[WC] ScCdNi4 (space group F-43m) (remark: doubtful: it includes the strain energy of another functional's geometry): formation energy per atom = -0.40 eV atom⁻¹